compound; symmetry; system; theory; remark; result
HfSiO4; No. 141; (N_{O}–Y_{Hf}) defect complex, ground-state configuration in each charge state; HSE06 hybrid DFT; "the pair may not be bound; the supercell may bias an open shell's anisotropy; not checked against measurements"; "ΔE^f (q = -1, E_F = E_v, hydrostatic, ΔV/V_0 = -1.5%) 253 meV; ΔE^f (q = -1, E_F = E_v, hydrostatic, ΔV/V_0 = +1.5%) -251 meV; ΔE_form (-2% biaxial strain, (001) plane, q = -1, E_F at VBM) 471 meV; ΔE_form (+2% biaxial strain, (001) plane, q = -1, E_F at VBM) -430 meV; formation energy at -1% strain under [100] uniaxial stress relative to the unstrained crystal, charge state -1, energetically most favourable orientation, Fermi level at the valence band maximum 85 meV; formation energy at +1% strain under [100] uniaxial stress relative to the unstrained crystal, charge state -1, energetically most favourable orientation, Fermi level at the valence band maximum -128 meV"
GaAs (space group F-43m) doped with Sn to 1.4×10²¹ cm⁻³ (6.25% substitution of As); -; neutral dopants in a periodic supercell, undoped r2SCAN lattice parameters, without SOC; TASK on r2SCAN geometries; not checked against measurements; "CBM-referenced L-valley energy of the dopant-free host 0.340 eV; change in L-valley energy upon doping, measured from the conduction band edge -0.034 eV"
a bilayer of H-MoSTe (S-Mo-Te from the bottom) on H-MoSTe (Te-Mo-S from the bottom) with its upper layer shifted 7/12 of the cell's long diagonal from AbA AcA stacking; -; sites lettered from the bottom, anions in capitals, AbA BaB is at 1/3; r2SCAN+rVV10; not checked against measurements; "total energy referenced to the AbA BaB-stacked structure 5.84 meV per unit cell; vertical distance between the nearest atomic planes of adjacent layers 3.050 angstrom"
monoclinic HfO2; P21/c; Ba on Hf's site next to N on O's site, charge +3, on the O site with 3 Hf at 2.04 to 2.14 Å; r2SCAN meta-GGA; -; "Bader charge on a single O atom at 1.7 Å from the defect centre -0.74 e; Bader charge on a single O atom at 1.8 Å from the defect centre -0.73 e; Bader charge on a single Hf atom at 2.7 Å from the defect centre 2.56 e; average Bader charge of 2 O atoms 2.9 Å from the defect center -1.32 e; Bader charge on a single O atom at 3.0 Å from the defect centre -1.28 e; average Bader charge of 2 O atoms 3.2 Å from the defect center -1.35 e"
the third transition state in the aqueous cleavage of the Si-N bond of SiF3-N(SiH3)2 (a cluster model of silicon nitride) by acid hydrolysis with H3O⁺; -; "4 further explicit waters, etchant at 1 mol/L, associative path; at this point: Si-N breaks"; ωB97M-V/SMD//B3LYP-D4; -; "Wiberg index of the scissile Si–N bond to the leaving group 0.15; central Si atomic charge (IAO) 2.07 e; IAO charge on the leaving N -1.15 e"
hydrogenated amorphous Si network (H12Si108) in which 10% of the atoms are H; -; reaction Si-Si + CH3OH → Si-OCH3 + H-Si of one molecule with one Si-Si bond, typical homopolar bond of 2.29 Å, target Si with 2 H and 2 Si neighbours, departing Si with 4 Si neighbours making 101°, 103°, 132° with the bond; r2SCAN+rVV10; "barely checked against measurements; a learned potential made the glass; other bonds change too; probably about 0.2 eV too low, to judge by coupled cluster on molecules; the highest of 2 saddles; the attacked bond doesn't fully break; a higher saddle may lie on the way"; transition-state energy above the molecule's lowest state beside the bond 1.73 eV
Si3N4(0001) (β phase) covered by NH2 at 6.0 per nm² and NH at 6.0 per nm²; -; "etch step (*N)2SiF2 + HBr(g) → (*N)SiBrF2 + *NH (HBr breaking the Si-N back bond; once the site has reacted with 1 HF; the site also has a dative bond to *NH2), 1.50 nm² supercell"; HSE06-D3(BJ)//r2SCAN+rVV10; "not checked against measurements; a proton is already shared or passed in the adsorbed state"; adsorption energy E_ads prior to reaction, with negative values for exothermic adsorption -1.42 eV
KTaO3 (perovskite); -; (111) film, ε_∥ = +2% (biaxial), Cm, pc axes a ≤ b ≤ c; r2SCAN+rVV10; "not checked against measurements; functionals disagree on how polar it is"; "average polar shift of Ta in the a direction 0.038 angstrom; avg. Ta polar shift ∥ b 0.038 angstrom; c component of the average Ta polar displacement 0.057 angstrom"